DFT results

the reaction TaCp(CO)4(g) + 3 Al(CH3)3(g) → Al3Ta(s) + CpH(g) + 5/2 C2H4(g) + 4 CO(g) + 4 CH4(g) was studied in CCSD(T) with measured sublimation enthalpies and rev-vdW-DF2's formation energy of the solid, where its reaction enthalpy at 298 K equals 1.14 eV.
Within ωB97M-V with measured sublimation enthalpies, the reaction Rh(C2H4)2(acac)(g) + 9/2 CH3OH(g) → Rh(s) + Hacac(g) + 9/2 HCHO(g) + 4 CH4(g) (Hacac: acetylacetone (enol), acac: acetylacetonate) (remark: this method missed its lab check) is found to have a reaction enthalpy at 298 K of -0.48 eV.
Within CCSD(T) with measured sublimation enthalpies, the reaction Ru(CH2CHCHCH2)(PhEt)(g) + 8/7 chd(g) → Ru(s) + PhEt(g) + 38/21 C6H6(g) + 15/7 H2(g) (PhEt: ethylbenzene, chd: 1,3-cyclohexadiene) is found to have a reaction enthalpy at 298 K of -1.36 eV.
the reaction Mo(CH2CHCHCH2)3(g) + 16/3 O3(g) → Mo(s) + CH2CHCHCH2(g) + 8 CO2(g) + 6 H2(g) was studied in ωB97M(2) with measured sublimation enthalpies (remark: the same calculation in ωB97M-V missed its lab check), where its reaction enthalpy at 298 K equals -44.13 eV.
the reaction Mo(N(CH3)2)4(g) + 2 SiH3CH3(g) → MoSi2(s) + 2 HN(CH3)2(g) + 2 CH3NCH2(g) + 2 H2(g) + 2 CH4(g) was studied in ωB97M-V with measured sublimation enthalpies and rev-vdW-DF2's formation energy of the solid (remark: this method missed its lab check), where its reaction enthalpy at 298 K equals -2.35 eV.
the reaction Co(CO)3(NO)(g) + Al(CH3)3(g) → CoAl(s) + HCN(g) + 4 CO(g) + 5/2 H2(g) + CH3(g) was studied in ωB97M(2) with measured sublimation enthalpies and rev-vdW-DF2's formation energy of the solid (remark: the same calculation in ωB97M-V missed its lab check), where its reaction enthalpy at 298 K equals 4.64 eV.
the reaction 3 Ir(C2H4)2Cp(g) + 5/2 Si2H6(g) → Ir3Si5(s) + 3 CpH(g) + 6 C2H4(g) + 6 H2(g) was studied in ωB97M(2) with measured sublimation enthalpies and rev-vdW-DF2's formation energy of the solid (remark: the same calculation in ωB97M-V missed its lab check), where its reaction enthalpy at 298 K equals -3.58 eV.
the reaction Ir(acac)(CO)2(g) + 3/2 O2(g) → Ir(s) + 7 CO(g) + 7/2 H2(g) (acac: acetylacetonate) was studied in CCSD(T) with measured sublimation enthalpies, where its reaction enthalpy at 298 K equals -1.18 eV.
Within ωB97M(2) with measured sublimation enthalpies and rev-vdW-DF2's formation energy of the solid, the reaction 3 Mo(CO)6(g) + SiCl4(g) + 2 H2(g) → Mo3Si(s) + 18 CO(g) + 4 HCl(g) (remark: the same calculation in ωB97M-V missed its lab check) is found to have a reaction enthalpy at 298 K of 10.84 eV.
the reaction Ir(acac)(CO)2(g) + 4 Al(CH3)3(g) → IrAl3(s) + AlH2(acac)(g) + 4 C2H2(g) + 2 CO(g) + 5 H2(g) + 4 CH4(g) (acac: acetylacetonate) was studied in ωB97M(2) with measured sublimation enthalpies and rev-vdW-DF2's formation energy of the solid (remark: the same calculation in ωB97M-V missed its lab check), where its reaction enthalpy at 298 K equals 6.72 eV.
Within ωB97M-V with measured sublimation enthalpies, the reaction WCl5(g) → W(s) + 5/2 Cl2(g) (remark: this method missed its lab check) is found to have a reaction enthalpy at 298 K of 4.57 eV.
the reaction 3 Rh(C2H4)2Cp(g) + 4 SiH3N(CH3)2(g) → Rh3Si4(s) + 3 CpH(g) + 4 CH3NCH2(g) + 6 C2H4(g) + 13/2 H2(g) was studied in ωB97M(2) with measured sublimation enthalpies and rev-vdW-DF2's formation energy of the solid (remark: the same calculation in ωB97M-V missed its lab check), where its reaction enthalpy at 298 K equals 1.43 eV.
Within ωB97M(2) with measured sublimation enthalpies and rev-vdW-DF2's formation energy of the solid, the reaction IrCp(CO)2(g) + 2 Al(CH3)3(g) → IrAl(s) + Al(CH3)2Cp(g) + C2H4(g) + 2 CO(g) + 2 CH4(g) (remark: the same calculation in ωB97M-V missed its lab check) is found to have a reaction enthalpy at 298 K of -0.71 eV.
Within ωB97M-V with measured sublimation enthalpies and rev-vdW-DF2's formation energy of the solid, the reaction 2 NiCp2(g) + SiH3CH3(g) → Ni2Si(s) + 4 CpH(g) + 1/2 C2H4(g) (remark: this method missed its lab check) is found to have a reaction enthalpy at 298 K of -2.43 eV.
Within ωB97M(2) with measured sublimation enthalpies and rev-vdW-DF2's formation energy of the solid, the reaction 11/2 [Al(N(CH3)2)3]2(g) + 2 TaF5(g) → Ta2Al(s) + 10 Al(N(CH3)2)2F(g) + 13 CH3NCH2(g) + 13/2 H2(g) (remark: the same calculation in ωB97M-V missed its lab check) is found to have a reaction enthalpy at 298 K of 25.56 eV.
the reaction TiCl4(g) + 5/2 [AlI3]2(g) + 7/2 H2(g) → TiAl(s) + 4 AlClI2(g) + 7 HI(g) was studied in ωB97M(2) with measured sublimation enthalpies and rev-vdW-DF2's formation energy of the solid (remark: the same calculation in ωB97M-V missed its lab check), where its reaction enthalpy at 298 K equals 8.53 eV.
the reaction Co(acac)3(g) + 2 SiH4(g) → CoSi2(s) + 6 C2H4(g) + 3 CO2(g) + 5/2 H2(g) (acac: acetylacetonate) was studied in ωB97M(2) with measured sublimation enthalpies and rev-vdW-DF2's formation energy of the solid (remark: the same calculation in ωB97M-V missed its lab check), where its reaction enthalpy at 298 K equals 2.05 eV.
the reaction Rh(acac)(CO)2(g) + Al(C2H5)3(g) → RhAl(s) + CH3CCC(CH3)O(g) + CH3CHO(g) + 2 C2H4(g) + 2 CO(g) + 2 H2(g) (acac: acetylacetonate) was studied in ωB97M-V with measured sublimation enthalpies and rev-vdW-DF2's formation energy of the solid (remark: this method missed its lab check), where its reaction enthalpy at 298 K equals 2.51 eV.
Within ωB97M-V with measured sublimation enthalpies and rev-vdW-DF2's formation energy of the solid, the reaction 1/2 [ScBr3]2(g) + 3 [AlI3]2(g) + 6 H2(g) → Al3Sc(s) + 3 AlBrI2(g) + 12 HI(g) (remark: this method missed its lab check) is found to have a reaction enthalpy at 298 K of 14.50 eV.
Within ωB97M-V with measured sublimation enthalpies and rev-vdW-DF2's formation energy of the solid, the reaction Ir(EtCp)(cod)(g) + 1/2 Si2Cl6(g) + 4 H2(g) → IrSi(s) + cyclo[C(CHCH3)CHCHCHCH](g) + 2 C2H4(g) + C2H2(g) + 2 CH4(g) + 3 HCl(g) (cod: 1,5-cyclooctadiene) (remark: this method missed its lab check) is found to have a reaction enthalpy at 298 K of 3.11 eV.
Within ωB97M(2) with measured sublimation enthalpies and rev-vdW-DF2's formation energy of the solid, the reaction 3 Ir(CH2CHCH2)3(g) + SiH2Cl2(g) → Ir3Si(s) + 9/2 CH3CHCH2(g) + 9/2 CH2CCH2(g) + 2 HCl(g) (remark: the same calculation in ωB97M-V missed its lab check) is found to have a reaction enthalpy at 298 K of 4.42 eV.
Within ωB97M(2) with measured sublimation enthalpies and rev-vdW-DF2's formation energy of the solid, the reaction 2 Ru(Me-amd)2(CO)2(g) + 9 SiH2Cl2(g) → Ru2Si3(s) + 6 SiHCl3(g) + 4 CH3NCCH2(g) + 4 HCN(g) + 4 CO(g) + 12 H2(g) (Me-amd: N,N'-dimethylacetamidinate) (remark: the same calculation in ωB97M-V missed its lab check) is found to have a reaction enthalpy at 298 K of 11.26 eV.
the reaction TaBr5(g) + 13/4 SiHCl3(g) + 13/4 H2(g) → TaSi2(s) + 5/4 SiBr4(g) + 39/4 HCl(g) was studied in CCSD(T) with measured sublimation enthalpies and rev-vdW-DF2's formation energy of the solid, where its reaction enthalpy at 298 K equals 5.61 eV.
the reaction TiBr4(g) + 13/3 Al(CH3)3(g) + 13/2 H2(g) → Al3Ti(s) + 4/3 AlBr3(g) + 13 CH4(g) was studied in ωB97M(2) with measured sublimation enthalpies and rev-vdW-DF2's formation energy of the solid (remark: the same calculation in ωB97M-V missed its lab check), where its reaction enthalpy at 298 K equals -8.93 eV.